Calculated properties

When tetragonal Fe4Ni5 [#139] is calculated with GGA-PBEsol (remark: without LO-TO splitting), the highest optical phonon frequency at Γ is 284 cm^-1.

We ran GGA-PBEsol on monoclinic NaBiSn2O6 [#12] (remark: without LO-TO splitting) and found that its highest optical phonon frequency at Γ is 713 cm^-1.

We ran MACE-MPA-0 (machine-learned potential) on Fe5CoNi2 [I4/mmm] (remark: without LO-TO splitting) and found that its highest optical phonon frequency at Γ is 246 cm^-1.

When Ag10Au2In3Ga [Pmmm] is calculated with MACE-MPA-0 (machine-learned potential) (remark: without LO-TO splitting), the highest optical phonon frequency at Γ is 146 cm^-1.

We ran GGA-PBEsol on HfTi4W5 [P4/mmm] (remark: without LO-TO splitting) and found that its highest optical phonon frequency at Γ is 278 cm^-1.

When tetragonal V7Cu [#139] is calculated with GGA-PBEsol (remark: without LO-TO splitting), the highest optical phonon frequency at Γ is 305 cm^-1.

When HgCdSeTe [Pmn21] is calculated with Stillinger-Weber (force field) (remark: without LO-TO splitting), the highest optical phonon frequency at Γ is 244 cm^-1.

We ran SevenNet-l3i5 (machine-learned potential) on tetragonal AgFe2SbTe4 [#121] (remark: not the ground state; doubtful: it relaxed to a cell whose proportions differ from the given one's by over 8%; without LO-TO splitting) and found that its highest optical phonon frequency at Γ is 255 cm^-1.

We ran rVV10 on triclinic C16H20S2 [#2] (under 2 GPa pressure) (remark: without LO-TO splitting) and found that its highest optical phonon frequency at Γ is 3142 cm^-1.

We ran r²SCAN on Pd6Au5Ag [P2/m] (remark: without LO-TO splitting) and found that its highest optical phonon frequency at Γ is 187 cm^-1.

We ran GGA-PBEsol on rhombohedral Mg2ScTaO6 [#146] (remark: without LO-TO splitting) and found that its highest optical phonon frequency at Γ is 778 cm^-1.

When CuAu-ordered Ga2PAs is calculated with GGA-PBEsol (remark: without LO-TO splitting), the highest optical phonon frequency at Γ is 344 cm^-1.

We ran PET-OMat-S+D3(BJ) (machine-learned potential) on tetragonal CHN [#107] (under 2 GPa pressure) (remark: without LO-TO splitting) and found that its highest optical phonon frequency at Γ is 3109 cm^-1.

When cubic Sr3CaSe4 [#221] (+1.12% [110]/[001] shear strain) is calculated with GGA-PBEsol (remark: without LO-TO splitting), the highest optical phonon frequency at Γ is 161 cm^-1.

When orthorhombic CoNiCu3 [#44] is calculated with EAM (force field) (remark: without LO-TO splitting), the highest optical phonon frequency at Γ is 284 cm^-1.

We ran PET-MAD-S 1.6 (machine-learned potential) on hexagonal Ti4InGeN2 [#187] (remark: without LO-TO splitting) and found that its highest optical phonon frequency at Γ is 565 cm^-1.

When tetragonal Pt5CuAl4 [#123] is calculated with GGA-PBEsol (remark: without LO-TO splitting), the highest optical phonon frequency at Γ is 365 cm^-1.

We ran SevenNet-l3i5 (machine-learned potential) on tetragonal Ti3TaCo4 [#123] (remark: without LO-TO splitting) and found that its highest optical phonon frequency at Γ is 181 cm^-1.

When LaCoSiP [P4/nmm] is calculated with GGA-PBEsol (remark: without LO-TO splitting), the highest optical phonon frequency at Γ is 462 cm^-1.

We ran PET-OMat-S+D3(BJ) (machine-learned potential) on triclinic C14H14N4O6 [#2] (under 1.5 GPa pressure) (remark: without LO-TO splitting) and found that its highest optical phonon frequency at Γ is 3357 cm^-1.

When rhombohedral Al2Fe3Ge [#166] is calculated with PET-OMat-S (machine-learned potential) (remark: not the ground state; without LO-TO splitting), the highest optical phonon frequency at Γ is 413 cm^-1.

When tetragonal Ti3Mo4 [#139] is calculated with HSE (remark: without LO-TO splitting), the highest optical phonon frequency at Γ is 274 cm^-1.

We ran r2SCAN+D3(BJ) on triclinic C2F6Hg2O6S2 [#2] (under 3 GPa pressure) (remark: without LO-TO splitting) and found that its highest optical phonon frequency at Γ is 1267 cm^-1.

We ran r²SCAN on tetragonal Ni8N [#136] (remark: doubtful; without LO-TO splitting) and found that its highest optical phonon frequency at Γ is 613 cm^-1.